Calculations on a neutral Cr vacancy defect (v_Cr) in CrMn5Fe2 [I4/mmm, tetragonal] (32 atoms per supercell, pure elements as reference) with r2SCAN+rVV10 (remark: doubtful: it includes the strain energy of another functional's geometry) yield a defect formation energy of 2.06 eV.
With TASK, we obtain for the (100) facet of YIr2P2 [P4/nmm, tetragonal] (t_film = 4.1 Å) a WF of 4.03 eV.
Calculations on the (110) facet of VMo8 [I4/mmm, tetragonal] (t_film = 13.2 Å) with AM05 yield a WF of 4.22 eV.
Calculations on the (110) surface of Cs2Pt3Te4 [Fmmm] (6.0 Å film) with SOGGA yield a calculated energy band gap of 0.00 eV.
Calculations on TaW3Mo4Ru4Pt4 [Immm, orthorhombic] with DFT-PBEsol yield a calculated energy band gap of 0.00 eV.
Calculations on the (010) facet of GaAl3N2P2 [Cm, monoclinic] (t_film = 3.5 Å) with hybrid DFT (HSE06) yield a calculated energy band gap of 3.51 eV.
Calculations on the (11-20) facet of LaIrSbO6 [P312, trigonal] (t_film = 10.6 Å) with HSEsol yield a maximum spin magnetic moment on a single atom of 0.712 Bohr magnetons.
With DFT (LDA), we obtain for the (10-10) facet of TiCoGe [P63mc, hexagonal] (t_film = 3.4 Å) a density of states N(E) averaged over approximately E_F ± 0.2 eV of 1.528 states/eV per atom, a spin polarisation of the electronic states near the Fermi level of -18.01 % and a maximum spin magnetic moment on a single atom of 1.030 Bohr magnetons.
Calculations on Hf3FeRh2 [P4/mmm] with DFT (r2SCAN) yield a lowest zone-center optical phonon frequency (negative if imaginary) of 64.01 cm⁻¹.
With DFT (r2SCAN), we obtain for neutral H in an interstitial position (H_i) in RbMnVBr6 [P312, trigonal] (calculated in a cell of 27 atoms) (remark: doubtful: the cells may be in different spin or electronic states, so their differences needn't come from the stated change) a density of states N(E) averaged over approximately E_F ± 0.4 eV of 0.200 states/eV per atom.
Calculations on the (100) facet of Mg2Ir3Zn6 [C2/m, monoclinic] (t_film = 8.6 Å) with r2SCAN+SOC yield a WF of 4.02 eV.
With MACE-MPA-0+D3(BJ) (machine-learned potential), we obtain for a nanosheet of CdCl2-type nickel dioxide (layer count 4) a cleaving energy of 0.36 J/m^2.